Computed values

Q: What does DFT-r2SCAN give for the GaIn2P2Sb(1 0 0) surface (space group I-4m2, tetragonal) (8.4 Å thick layer)?
A: The conduction band minimum below the vacuum level is 3.97 eV.

Task: estimate the TM result for the CdPb2SeTe2(1 0 0) surface (space group C2/m, monoclinic) (13.0 Å thick layer).
Answer: conduction band minimum below the vacuum level 3.62 eV

Task: estimate the rVV10 result for a nanosheet of CdV2Br6 (space group C2/m, monoclinic) (1L nanosheet) (remark: not the ground state).
Answer: conduction band minimum below the vacuum level 3.87 eV

Task: estimate the DFT-PBEsol result for the Hg3Cd2S2Te3(11-20) surface (space group R3m, rhombohedral) (4.4 Å thick layer).
Answer: conduction band minimum below the vacuum level 3.76 eV

Q: What does DFT-r2SCAN give for the BiCa4Te2I(1 0 0) surface (space group I4/mmm, tetragonal) (15.8 Å thick layer)?
A: The conduction band minimum below the vacuum level is 2.67 eV.

Task: estimate the DFT-r2SCAN result for the BaN6(0 1 0) surface (space group P2_1/m, monoclinic) (6.5 Å thick layer).
Answer: conduction band minimum below the vacuum level 1.04 eV

Task: estimate the r2SCAN+D3(BJ) result for a sheet of Ga2SeS (space group R3m) (1 layer) (remark: doubtful).
Answer: conduction band minimum below the vacuum level 3.48 eV

Q: What does LAK give for the Ag2SiSe3(1 0 0) surface (space group Cmc2_1, orthorhombic) (12.0 Å thick layer)?
A: The conduction band minimum below the vacuum level is 3.82 eV.

Q: What does DFT-PBEsol give for the double perovskite WCaBa2O6(1 1 0) surface (space group Fm-3m, cubic) (8.9 Å thick layer)?
A: The conduction band minimum below the vacuum level is 2.83 eV.

In experiments on GeTe (R3m), the electron affinity is 4.2 eV (2e+20 carriers per cm³, from Al-Al2O3-GeTe junction, tunnelling).
Q: What does DFT (LDA) give for a sheet of GeTe (space group R-3m) (1 layer)?
A: The conduction band minimum below the vacuum level is 4.14 eV.

Q: What does HISS give for the ordered In0.5Ga0.5S(0 1 0) surface (space group P2_1/m, monoclinic) (7.3 Å thick layer)?
A: The conduction band minimum below the vacuum level is 3.21 eV.

Task: estimate the PBEsol+D3(BJ) result for the Al4GaAsSb4(11-20) surface (space group R3m, rhombohedral) (6.4 Å thick layer).
Answer: conduction band minimum below the vacuum level 4.76 eV